First-principles data

We ran r2SCAN+rVV10 on Rb₄HI₃ (P2/c) and found that its EFG V_zz (H) is 0.011 ×10²¹ V/m², its quadrupole asymmetry parameter for hydrogen is 0.13, its magnitude of the H quadrupole coupling constant is 0.0008 MHz and its highest H NQR frequency is 0.0006 MHz.

We ran r2SCAN on Pd₂TiSb (P4/mmm) and found that its EFG V_zz (Pd) is 2.61 ×10²¹ V/m², its quadrupole asymmetry parameter for palladium is 0.21, its magnitude of the Pd quadrupole coupling constant is 41.7 MHz, its highest Pd NQR frequency is 12.4 MHz, its EFG V_zz (Ti) is -1.37 ×10²¹ V/m² and its quadrupole asymmetry parameter for titanium is 0.00.

We ran r2SCAN on LaPd4Cu2Al (R-3m) and found that its EFG V_zz (La) is -14.8 ×10²¹ V/m², its quadrupole asymmetry parameter for lanthanum is 0.00, its magnitude of the La quadrupole coupling constant is 73.5 MHz, its highest La NQR frequency is 15.8 MHz, its EFG V_zz (Cu) is 2.32 ×10²¹ V/m² and its quadrupole asymmetry parameter for copper is 0.00.

We ran r2SCAN on SrAu11Ga (C2/m) and found that its EFG V_zz (Sr) is -0.77 ×10²¹ V/m², its quadrupole asymmetry parameter for strontium is 0.46, its magnitude of the Sr quadrupole coupling constant is 5.71 MHz, its highest Sr NQR frequency is 0.935 MHz, its EFG V_zz (Ga) is -10.1 ×10²¹ V/m² and its quadrupole asymmetry parameter for gallium is 0.21.

We ran r2SCAN on NiAsF (P2₁) and found that its EFG V_zz (Ni) is 3.84 ×10²¹ V/m², its quadrupole asymmetry parameter for nickel is 0.85, its magnitude of the Ni quadrupole coupling constant is 15.0 MHz, its highest Ni NQR frequency is 8.38 MHz, its EFG V_zz (As) is -18.3 ×10²¹ V/m² and its quadrupole asymmetry parameter for arsenic is 0.94.

When RhPtZn₄ (C2/m) is calculated with r2SCAN, the EFG V_zz (Rh) is -5.93 ×10²¹ V/m² and the quadrupole asymmetry parameter for rhodium is 0.65.

When Ti₅Ga₂Sb₂ (Cmce) is calculated with r2SCAN, the EFG V_zz (Ga) is 2.68 ×10²¹ V/m², the quadrupole asymmetry parameter for gallium is 0.01, the magnitude of the Ga quadrupole coupling constant is 11.1 MHz, the highest Ga NQR frequency is 5.54 MHz, the EFG V_zz (Sb) is 8.03 ×10²¹ V/m² and the quadrupole asymmetry parameter for antimony is 0.65.

We ran r2SCAN on Ag₅Te₄ (I4/m) and found that its EFG V_zz (Te) is -22.4 ×10²¹ V/m² and its quadrupole asymmetry parameter for tellurium is 0.90.